r²SCAN run on In5GaSb5As (P3m1, #156) finished: E_form = -0.2 eV atom⁻¹
HSE06 run on ordered Ba0.25Ca0.75ZnGe (C2/m, #12) finished: near-Fermi-level density of states (DOS, window half-width ≈ 0.4 eV) = 0.141 states/eV per atom
HSE06+D3(BJ) run on NbMoSe3Te (P3m1, #156) finished: near-Fermi-level density of states (DOS, window half-width ≈ 0.2 eV) = 0.368 states/eV per atom
HSE06 run on ScHOSe (P21/m, #11) finished: calculated direct band gap = 2.936 eV
PBEsol run on VSe (P63/mmc), -1.6% biaxial strain in the (0001) plane (remark: not the ground state; without LO-TO splitting) finished: highest optical phonon frequency at Γ = 258 cm-1
BEEF-vdW run on SrCaPt3Zn (R3m), -0.75% uniaxial strain along [1-100] finished: average volume per atom = 20 Å^3/atom
PET-MAD-S 1.6+D3(BJ) (machine-learned potential) run on ditantalum pentoxide (Pmmn, #59), lattice parameters set to V2O5 values (remark: without LO-TO splitting) finished: highest optical phonon frequency at Γ = 1121 cm-1
PBEsol run on LaAgPt2Zn2 (Cccm, #66) finished: E_form = -0.6 eV atom⁻¹
r2SCANh run on ordered Zn0.75Hg0.25Se (Amm2, #38) finished: calculated band gap = 1.6 eV
SCAN run on CsCl-type RhIn (Pm-3m), +1.6% biaxial strain in the (110) plane finished: near-Fermi-level density of states (DOS, window half-width ≈ 0.2 eV) = 0.526 states/eV per atom, average band velocity magnitude at EF = 4.332 10⁵ m/s, strain energy = 4.421 meV per atom, average in-plane stress (tensile positive) = 3.461 GPa
SevenNet-l3i5 (machine-learned potential) run on Ti6W3NiPd2 (Immm, #71) finished: bulk modulus B = 185 GPa
PBEsol run on ordered Mg0.5Hg0.5SnP2 (I-4, #82) finished: direction-averaged hole mass mh (harmonic mean) = 0.206 m0, Voigt–Reuss–Hill shear modulus = 27.94 GPa, E_Hill = 73.07 GPa, C11 = 87.30 GPa, C12 = 51.95 GPa